SnSiC2 (P6_3mc, #186); PET-OMat-S (machine-learned potential) (remark: without LO-TO splitting); highest zone-center phonon 865 cm⁻¹
Zr2PtNi (P21/m); MACE-MPA-0 (machine-learned potential) (remark: without LO-TO splitting); highest zone-center phonon 181 cm⁻¹
Ta3Ge4Si2 (C2, #5); PET-OMat-S (machine-learned potential) (remark: without LO-TO splitting); highest zone-center phonon 361 cm⁻¹
Zr2NbMoC4 (C2/m, #12); MACE-MPA-0 (machine-learned potential) (remark: without LO-TO splitting); highest zone-center phonon 659 cm⁻¹
Ti2CuAl3 (Cm, #8); SevenNet-0 (machine-learned potential) (remark: without LO-TO splitting); highest zone-center phonon 309 cm⁻¹
Zn2PBr (P3m1, #156); PET-MAD-S 1.6+D3(BJ) (machine-learned potential) (remark: without LO-TO splitting); highest zone-center phonon 372 cm⁻¹
NiAs2 (Fm-3m); PET-OMat-S (machine-learned potential) (remark: without LO-TO splitting); highest zone-center phonon 163 cm⁻¹
Mn2CdSi (P4/mmm, #123); PET-OMat-S (machine-learned potential) (remark: without LO-TO splitting); highest zone-center phonon 330 cm⁻¹
Y2Sc2InN5 (I4mm, #107); DFT-PBEsol (remark: without LO-TO splitting); highest zone-center phonon 628 cm⁻¹
In4AlP2As3 (I-4m2, #119); DFT-PBEsol (remark: without LO-TO splitting); highest zone-center phonon 351 cm⁻¹
BaAl2P2 (P6_3/mmc, #194); DFT-PBE (remark: without LO-TO splitting); highest zone-center phonon 409 cm⁻¹
PbCdSe2 (Pmn21); PET-OMat-S (machine-learned potential) (remark: without LO-TO splitting); highest zone-center phonon 159 cm⁻¹
Cs2SnBr2I4 (Imm2, #44); DFT-PBE (remark: without LO-TO splitting); highest zone-center phonon 176 cm⁻¹
ScCu2InO4 (C2/m); MACE-MPA-0+D3(BJ) (machine-learned potential) (remark: without LO-TO splitting); highest zone-center phonon 654 cm⁻¹
BaSbBr (Fdd2, #43); PW91 (remark: without LO-TO splitting); highest zone-center phonon 106 cm⁻¹
MoSeTe (P63mc); PBE+D3(BJ) (remark: without LO-TO splitting); highest zone-center phonon 322 cm⁻¹